Calculated properties

| formula | system | theory | remark | result |
|---|---|---|---|---|
| the reaction Ru(cymene)(chd)* → Ru(cyclo[CH2CHCHCHCHCH])(cymene)* + H* on Ru(0001) precovered with 7.5 O per nm² | 1.59 nm² cell, chd: 1,3-cyclohexadiene, cymene: p-cymene | RPBE//rev-vdW-DF2 | it binds differently on the clean surface | energy of the transition state less that on the clean surface, both relative to the gas 0.21 eV |
| solid Tm(C2H12B2N)3(thf) (C2H12B2N has SMILES [BH3-][N+]([BH3-])(C)C) | crystal of discrete molecules packed in P21/c, 4 f.u. in the primitive cell | rev-vdW-DF2 | this method missed its lab check on differences between like compounds; this functional's sublimation energies depend on the pseudopotentials | sublimation enthalpy at 298 K 156.0 kJ/mol |
| F at the bcc W Σ17 (530)[001] symmetric tilt grain boundary | most favorable interstitial site, 1 solute per 0.88 nm² of boundary | r²SCAN | this method missed its lab check | segregation energy from a substitutional site in bulk W (negative if bound) -3.06 eV |
| Si | (Au(Si)–Al(Si)) defect complex, charge 0, spin 1, about C3v symmetry, nucleus: Si with 4 Si at 2.34 to 2.36 Å, 3.91 Å from the atom with the most spin, mean of 6 alike | HSE06 | the ground state is unsure | net spin on the atom (in its Voronoi cell) 0.035 electrons; net s spin on the atom (in its PAW sphere) 0.001 electrons; net p spin on the atom (in its PAW sphere) 0.011 electrons; net d spin on the atom (in its PAW sphere) 0.003 electrons |
| capacitor stack at 0 V (film: wurtzite Ga0.67Sc0.33N (0001), both electrodes: Ti-terminated TiB2 (0001)) | t = 8 cation planes, ordered alloy with the scarcer cation in zigzag chains, TiB2 (AlB2 structure) with in-plane lattice set to the film's, uniformly polarized | spin-polarized r2SCAN+rVV10 on geometries relaxed without spin | the same calculation in r2SCAN+rVV10 missed its lab check; the electrode is strained by up to 5.3%; an interface reacted; rough, as the potential in the film isn't linear; includes any change in the interface's bonding | change in the electron barrier on polarization switching (pointing away from the electrode minus toward it) -0.40 eV |
| antipolar orthorhombic (Pbca) HfO2 with Tb on 6.25% of the cation sites and compensating vacancies on 1.56% of the O sites | stress-free, one quasi-random Hf30Tb2O63 cell | LDA | not checked against measurements | shortest edge of the pseudocubic cell 4.983 Å; middle edge of the pseudocubic cell 5.025 Å; longest edge of the pseudocubic cell 5.192 Å |
| thermal ALD of Rh on Rh(211) from Rh(acac)(cod), then H2 | doses: 10 Pa for 2 s then 100 Pa for 10 s, with 5 s purges, acac: acetylacetonate, cod: 1,5-cyclooctadiene | a mean-field microkinetic model on optB88-vdW//rev-vdW-DF2 (worse than guessing on published processes) | this model missed its lab check; every site acts as a step edge in the model; the precursor already loosens a ligand as it lands; the model has no sink for the precursor's carbon, so any that stays limits growth; self-limited growth | net Rh growth per cycle (300 °C) 1.4 atoms/nm²; net Rh growth per cycle (400 °C) 1.4 atoms/nm² |
| F on O's site in amorphous In-Ga-Zn oxide (In:Ga:Zn = 1:4:1) | at an O site originally bonded to Ga at 1.82 Å, Ga at 1.83 Å, Zn at 2.02 Å | HISS | a learned potential made the glass; not checked against measurements; one site in one model; it settled at another place or with other bonds; includes a lasting rearrangement of the glass | Fermi level, counted upwards from the conduction band minimum, at which the ion takes two electrons and parts into a neutral O vacancy and a distant ion (charge +1) -0.06 eV |